DFT results

- [1-10](332) symmetrical tilt boundary in β-tin: r2SCAN (remark: r2SCAN puts another bulk phase lower) closest Sn-Sn contact distance 2.92 Å